First-principles data

formula; symmetry; theory; average interband ε2 from 800 to 2500 nm; mean absorption cross section per unit volume of a small sphere in water at wavelengths from 700 to 1350 nm [μm² per μm³]; mean absorption cross section per unit volume of a small sphere in water at wavelengths from 400 to 700 nm [μm² per μm³]
hexagonal TiRuGe; P-62m, No. 189; DFT-r2SCAN; 27.7; 4.1; 10.1
AlHf3S6; C2/m; r2SCAN+rVV10; 13.0; 15.2; 13.9
hexagonal Cu6ZnGe2; P-62m, No. 189; DFT-r2SCAN; 52.2; 3.6; 14.9
Ti2GaO; P63/mmc; DFT-r2SCAN; 33.2; 3.6; 16.7
monoclinic PtAuTe4; C2/m, No. 12; r2SCAN+rVV10; 61.9; 2.8; 16.7
tetragonal CaHfH4; I41/amd, No. 141; DFT-r2SCAN; 10.6; 15.8; 21.5
cubic MgPtIn; F-43m, No. 216; DFT-r2SCAN; 25.9; 2.6; 31.2
tetragonal Ca3LaIr; P4/mmm, No. 123; DFT-r2SCAN; 25.8; 6.8; 30.0
cubic MgZrNi4; F-43m, No. 216; DFT-r2SCAN; 61.2; 3.9; 15.7
cubic Li3Pd; Fm-3m, No. 225; DFT-r2SCAN; 22.8; 4.9; 31.6
hexagonal Sc2Si3; P6/mmm, No. 191; DFT-r2SCAN; 28.3; 5.4; 11.8
orthorhombic YGe4; Cmmm, No. 65; DFT-r2SCAN; 51.2; 2.6; 10.3